Calculated properties

When a surface W atom (bonded to 10 W, and to O and C of the adsorbate; 0.2 Å above the adsorbate-free surface's top heavy atom) beside intact adsorbed CO2 on pristine W(110) (coverage 0.88 per nm²) is calculated with r²SCAN+rVV10 (remark: at best metastable, as a reacted form is lower), the smallest bonded W–W distance is 2.70 Å, the longest W–W bond length is 3.24 Å, the W–O bond length to the adsorbate is 2.10 Å and the W–C bond length to the adsorbate is 2.35 Å.
When the etch step (*Si)SiHF2 → *SiH + SiF2(g) (SiF2 leaving) on Si(111), with one H on each top Si atom (1.15 nm² cell) is calculated with r²SCAN+rVV10, the bond distance of the new Si–H bond in the final state is 1.50 Å.
When the isolated neutral Mo–Sb diatomic system (lowest electronic state found, spin-unrestricted) is calculated with scalar-relativistic r²SCAN, the ⟨S^2⟩ at 0.8 Å separation is 0.75, the ⟨S^2⟩ at 0.9 Å separation is 0.75, the ⟨S^2⟩ at 1 Å separation is 0.75, the ⟨S^2⟩ at 1.1 Å separation is 0.75, the ⟨S^2⟩ at 1.2 Å separation is 0.75 and the ⟨S^2⟩ at 1.3 Å separation is 0.75.
When the initial uptake of B2H6 with no inhibitor on Si0.5Ge0.5(100)-(2×1), with one Cl on each dimer atom versus amorphous SiO2 with 4.1 OH per nm² (precursor at 10 Pa) is calculated with transition-state theory on r²SCAN+rVV10 (no better than guessing on published processes) (remark: this method missed its lab check on sticking probabilities; first steps on ideal surfaces, not a film's selectivity; one patch of a glass that a learned potential made; the limits are for a further step that takes 1 s or no time; the slab has a lower form; this approach missed its lab check on selectivity; uptake on Cl-terminated SiGe may be too low), the lower limit of log10 of the uptake-rate selectivity for Cl-terminated SiGe over SiO₂ at 400 °C is -13.4, the lower limit of log10 of the uptake-rate selectivity for Cl-terminated SiGe over SiO₂ at 500 °C is -13.4, the lower limit of log10 of the uptake-rate selectivity for Cl-terminated SiGe over SiO₂ at 600 °C is -13.4, the log10 relative uptake rate on Cl-terminated SiGe vs. SiO₂ at 400 °C (upper limit) is -6.9, the log10 relative uptake rate on Cl-terminated SiGe vs. SiO₂ at 500 °C (upper limit) is -5.9 and the log10 relative uptake rate on Cl-terminated SiGe vs. SiO₂ at 600 °C (upper limit) is -5.2.